First-principles data

formula  space group  case  method  hydrolysis energy (forming CH$_{4}$) [eV per H₂O]
U2RuC2  I4/mmm  anion: C  r2SCAN meta-GGA  -3.28
MnUC$_{2}$  Pnma, #62  anion: C  r2SCAN+rVV10  -3.28